Mo (110), bare, reaction Mo(cht)(CO)3 → Mo(cht)(CO)2* + CO* (Mo(cht)(CO)3 = tricarbonyl(cycloheptatriene)molybdenum), supercell area 1.12 nm², p_gas = 10 Pa
functional: transition-state theory on r2SCAN+rVV10
remark: this method missed its lab check on sticking probabilities; a higher saddle may lie on the way
log10 of the back-reaction rate constant in s⁻¹ at 250 °C: 6.1

amorphous SiO2 with 4.1 OH/nm², reaction O-H* + Ru(acac)2(CO)2 → O-Ru(acac)(CO)2* + Hacac (Ru(acac)2(CO)2 = bis(acetylacetonato)dicarbonylruthenium) at a full inhibitor layer of (dimethylamino)trimethylsilane (bound by SiMe3(NMe2) + H* → SiC3H9* + C2H7N; 2.8 per nm²), less one molecule per cell,, supercell area 1.45 nm², p_gas = 10 Pa
functional: transition-state theory on optB88-vdW//r2SCAN+rVV10
remark: not checked against measurements; from a constrained structure, not a true saddle; one patch of a glass that a learned potential made; the slab has a lower form; the top may be a constrained point on the way into the layer; with estimated vibrations
log10 of the back-reaction rate constant in s⁻¹ at 250 °C: 5.8
log10 of the reaction probability per impingement at T = 250 °C: -13.2

TiN(100) (clean surface), reaction [C6H5S]* + Ru(tmm)(CO)3 → [C6H5S]Ru(tmm)(CO)2* + CO (Ru(tmm)(CO)3 = tricarbonyl(trimethylenemethane)ruthenium) at a full inhibitor layer of benzenethiol (bound by PhSH → C6H5S* + ½ H2; 2.8 per nm²), supercell area 1.78 nm², p_gas = 10 Pa
functional: transition-state theory on rev-vdW-DF2//r2SCAN+rVV10
remark: not checked against measurements; a higher saddle may lie on the way; a spectator ligand has slipped on or left its metal; an unconfirmed saddle; with estimated vibrations
log10 of the back-reaction rate constant in s⁻¹ at 250 °C: 4.3
log10 of the reaction probability per impingement at T = 250 °C: -17.2

w-CoO(0001) with a bridging OH density of 5.7 × 10¹⁴ cm⁻² (Co native oxide model), reaction [C2H3O2]* + HfCl4 → Cl* + [C2H3O2]HfCl3* at a full inhibitor layer of acetic acid (bound by AcOH + OH* → C2H3O2* + H2O; 5.7 per nm²), supercell area 1.40 nm², p_gas = 10 Pa
functional: transition-state theory on rev-vdW-DF2//r2SCAN+rVV10
remark: not checked against measurements; a higher saddle may lie on the way; an unconfirmed saddle; in the adsorbed product the ligand only bridges to the surface; this method nearly closes the oxide's gap; with estimated vibrations
log10 of the back-reaction rate constant in s⁻¹ at 250 °C: 0.1

amorphous HfO2 with 6.7 OH/nm², reaction [C4H9O3P]H* + Hf(NEtMe)4 → [C4H9O3P]Hf(NEtMe)3* + HNEtMe (Hf(NEtMe)4 = tetrakis(ethylmethylamido)hafnium) at a full inhibitor layer of butylphosphonic acid (bound by BuPO3H2 + OH* → PC4H10O3* + H2O; 3.3 per nm²), less one molecule per cell,, supercell area 1.19 nm², p_gas = 10 Pa
functional: transition-state theory on rev-vdW-DF2//r2SCAN+rVV10
remark: not checked against measurements; an unconfirmed saddle; one patch of a glass that a learned potential made; other bonds change too; with estimated vibrations
log10 of the back-reaction rate constant in s⁻¹ at 250 °C: 10.3

W (110), bare, reaction MoCp2H2 → C10H11Mo* + H* (by C-H scission; MoCp2H2 = bis(cyclopentadienyl)dihydridomolybdenum) at a full inhibitor layer of acetic acid (bound by AcOH → C2H3O2* + ½ H2; 7.4 per nm²), less one molecule per cell,, supercell area 1.48 nm², p_gas = 10 Pa
functional: transition-state theory on rev-vdW-DF2//r2SCAN+rVV10
remark: not checked against measurements; a higher saddle may lie on the way; a product has no bond to the surface, and might desorb; with estimated vibrations
log10 of the back-reaction rate constant in s⁻¹ at 250 °C: -4.0

amorphous Ta2O5 with 4.7 OH per nm², reaction MoCl5 → MoCl4* + Cl* at a full inhibitor layer of (dimethylamino)trimethylsilane (bound by SiMe3(NMe2) + H* → SiC3H9* + C2H7N; 3.9 per nm²), less one molecule per cell,, 1.27 nm² cell, gas at 10 Pa
functional: transition-state theory on HSE06-D3(BJ)//r2SCAN+rVV10
remark: not checked against measurements; a higher saddle may lie on the way; a product has no bond to the surface, and might desorb; an unconfirmed saddle; one patch of a glass that a learned potential made; the slab has a lower form; with estimated vibrations
log10 of the back-reaction rate constant in s⁻¹ at 400 °C: 3.2

hydroxylated monoclinic ZrO2 (-111) surface with a bridging OH density of 4.5 nm⁻², reaction O-H* + HfI4 → O-HfI3* + HI, supercell area 1.33 nm², p_gas = 10 Pa
functional: transition-state theory on optB88-vdW//r2SCAN+rVV10
remark: r2SCAN+rVV10 missed its lab check on sticking probabilities; a lower path may exist; other bonds change too
log10 of the back-reaction rate constant in s⁻¹ at 250 °C: 10.8
log10 of the reaction probability per impingement at T = 250 °C: 0.0

Cu (111), bare, reaction C4H9S* + H2 → BuSH + H* at a full inhibitor layer of butanethiol (bound by BuSH → C4H9S* + ½ H2; 6.1 per nm²), supercell area 1.48 nm², p_gas = 10 Pa
functional: transition-state theory on rev-vdW-DF2//r2SCAN+rVV10
remark: r2SCAN+rVV10 missed its lab check on layers' densities and losses; a higher saddle may lie on the way
log10 of the back-reaction rate constant in s⁻¹ at 250 °C: 10.1
log10 of the reaction probability per impingement at T = 250 °C: -13.0

clean C54-TiSi2(001), reaction Mo(MeCp)(CO)2(NO) → O* + C8H7MoNO2* (Mo(MeCp)(CO)2(NO) = dicarbonyl(methylcyclopentadienyl)(nitrosyl)molybdenum), supercell area 1.57 nm², p_gas = 10 Pa
functional: transition-state theory on optB88-vdW//r2SCAN+rVV10
remark: r2SCAN+rVV10 missed its lab check on sticking probabilities; other bonds change too; the slab has a lower form
log10 of the back-reaction rate constant in s⁻¹ at 250 °C: -13.2
log10 of the reaction probability per impingement at T = 250 °C: 0.0

amorphous Si3N4 film surface with NH2 and NH site densities of 4.3 and 4.3 nm⁻², respectively, reaction N-H* + Mo(NMe2)4 → N-Mo(NMe2)3* + HNMe2 (Mo(NMe2)4 = tetrakis(dimethylamido)molybdenum) at a full inhibitor layer of acetic acid (bound by AcOH + NH2* → C2H3O2* + NH3; 4.3 per nm²), less one molecule per cell,, supercell area 1.16 nm², p_gas = 10 Pa
functional: transition-state theory on optB88-vdW//r2SCAN+rVV10
remark: not checked against measurements; its edge-sharing tetrahedra may be unusually reactive; its electronic state is in doubt; one patch of a glass that a learned potential made; the slab has a lower form; with estimated vibrations
log10 of the back-reaction rate constant in s⁻¹ at 250 °C: 2.2

bare Ru(0001), reaction HfCp(NMe2)3 → C11H22HfN3* + H* (by C-H scission; HfCp(NMe2)3 = (cyclopentadienyl)tris(dimethylamido)hafnium) at a full inhibitor layer of iodoethane (bound by EtI → C2H4* + I* + ½ H2; 2.5 per nm²), 1.57 nm² cell, gas at 10 Pa
functional: transition-state theory on optB88-vdW//r2SCAN+rVV10
remark: not checked against measurements; a product has no bond to the surface, and might desorb; an unconfirmed saddle; with estimated vibrations
log10 of the back-reaction rate constant in s⁻¹ at 250 °C: 11.3

Cu2O(100) with 5.6×10¹⁴ cm⁻² bridging OH (copper native oxide model), reaction O-H* + MoF6 → O-MoF5* + HF, supercell area 1.43 nm², p_gas = 10 Pa
functional: transition-state theory on rev-vdW-DF2//r2SCAN+rVV10
remark: this method missed its lab check on sticking probabilities; a spin crossing wasn't calculated
log10 of the back-reaction rate constant in s⁻¹ at 250 °C: 1.9
log10 of the reaction probability per impingement at T = 250 °C: 0.0

amorphous TiO2 with 4.1 OH per nm², reaction O-H* + MoCl5 → O-MoCl4* + HCl, 1.46 nm² cell, gas at 10 Pa
functional: transition-state theory on optB88-vdW//r2SCAN+rVV10
remark: r2SCAN+rVV10 missed its lab check on sticking probabilities; one patch of a glass that a learned potential made; with estimated vibrations
log10 of the back-reaction rate constant in s⁻¹ at 250 °C: 4.2
log10 of the reaction probability per impingement at T = 250 °C: 0.0